{"compound": "reaction Ru(CH2CHCHCH2)(PhEt)* → Ru(PhEt)* + CH2CHCHCH2* on Ru(0001) precovered with 0.6 PhEt per nm²", "system": "1.59 nm² cell, PhEt: ethylbenzene", "method": "rev-vdW-DF2", "remark": "DFT didn't follow the whole path", "length of the breaking Ru-C bond in the transition state [angstrom]": 3.00, "absolute value of the transition-state imaginary frequency, frozen slab [cm-1]": 70, "Q_ads^TS (Bader, net) [e]": -0.65, "zero-point energy correction to the forward activation energy [eV]": -0.09}
{"compound": "reaction Ru(chd)(CO)3* → Ru(chd)(CO)2* + CO* on Ru/Si-terminated CsCl-type RuSi(110) precovered with 12.9 Si per nm²", "system": "1.7 nm² cell, chd: 1,3-cyclohexadiene", "method": "rev-vdW-DF2", "length of the breaking Ru-C bond in the transition state [angstrom]": 2.59, "absolute value of the transition-state imaginary frequency, frozen slab [cm-1]": 34, "Q_ads^TS (Bader, net) [e]": -0.57, "zero-point energy correction to the forward activation energy [eV]": -0.02}